Ag2Al6AsP3Te4 (Fmm2) | TPSS (remark: doubtful: it includes the strain energy of another functional's geometry) | formation energy from the elements -0.40 eV per atom
Bi2SeTe2 (C2/m, monoclinic) | HSE06+D3 | lattice parameter a 7.431 Å | b lattice parameter 4.290 Å | unit cell dimension c 10.52 Å | crystal density 7.662 g/cm3 | average nearest-neighbor distance ⟨d_NN⟩ 3.040 Å | average distance d_avg from Bi to the 6 nearest atoms 3.058 Å [measured: Bi2SeTe2 (kawazulite, R-3m): density = 8.08 g/cm³ (calculated from X-ray cell)]
SnGe2Si4 (C2), P substituting for Si (site 2 of 8), 1 in 16 | MACE-MPA-0 (machine-learned potential) | ΔE_sub -0.06 eV
TiNi6Si4 (P-6m2, hexagonal) | hybrid DFT (HSE06) | calculated band gap E_g 0.00 eV
Sn3NiIr2Sc3 (P31m, trigonal), neutral tin-on-iridium antisite defect (Sn_Ir), 27-atom cell | AM05 | electronic density of states near the Fermi level (within about 0.4 eV) 0.380 states/eV per atom
CaNaP(110) slab (F-43m, cubic), 19.0 Å film | TASK | IP 3.70 eV
Li2MnSnSe4 (I-4), Sb substituting for Mn, 1 in 4 | DFT (r2SCAN) (remark: doubtful: the moment doesn't fit the electron count, so bands are partly filled on this k-mesh) | net spin magnetic moment per cell 4.343 Bohr magnetons | maximum site-projected spin moment 4.428 Bohr magnetons
H3CdSI3 (P1, triclinic), 2D form, 4 layers | HSE06+D3 | calculated minimum direct band gap 2.051 eV